{"formula": "the product complex of the gas-phase protolysis Cu(P(CH3)3)(acac) + HCl → Cu(P(CH3)3)Cl + Hacac", "case": "singlet; Hacac: acetylacetone (enol), acac: acetylacetonate", "xc": "ωB97X-D3(BJ)", "hydrogen–oxygen distance for the bond that the reaction forms [angstrom]": 1.01, "H–O Mayer BO (bond made in the reaction)": 0.84}
{"formula": "RuAl", "sg": "Pm-3m, cubic", "case": "H-O interstitial pair, CsCl structure, 108-atom host supercell", "xc": "r2SCAN", "H–O separation in the most stable configuration found [angstrom]": 2.30}
{"formula": "transition state of the gas-phase protolysis MoO2(acac)2 + (CH3)3CNH2 → MoO2((CH3)3CNH)(acac) + Hacac", "case": "singlet path; Hacac: acetylacetone (enol), acac: acetylacetonate", "xc": "ωB97X-D3(BJ)", "forming H–O bond length [angstrom]": 1.05, "BO_Mayer(H–O) of the forming bond": 0.78}
{"formula": "gas-phase reaction Mo(CO)5 + Si(OH)(OSiH3)3 → MoH(OSi(OSiH3)3)(CO)5", "case": "second reactant: a molecular model of a lone silanol; surface modeled: silica", "xc": "ωB97X-D3(BJ)", "remark": "the path may end in a higher isomer of the product", "d(H–O) of the broken bond in the product [angstrom]": 3.66, "BO_Mayer(H–O) of the broken bond in the product": 0.00, "Mayer bond order of the new Mo-H bond in the product": 0.69}
{"formula": "transition state of the gas-phase reaction Mo((CH3)3CN)2(N(CH3)2)2 + SiH3OH → Mo((CH3)3CNH)((CH3)3CN)(N(CH3)2)2(OSiH3)", "case": "singlet path; second reactant: a molecular model of a lone silanol, in its smallest model; surface modeled: silica", "xc": "ωB97X-D3(BJ)", "r_H–O (breaking bond) [angstrom]": 1.22, "Mayer bond order of the breaking H–O bond": 0.46, "forming Mo–O bond length [angstrom]": 2.62, "BO_Mayer(Mo–O) of the forming bond": 0.30, "forming H–N bond length [angstrom]": 1.26, "BO_Mayer(H–N) of the forming bond": 0.41}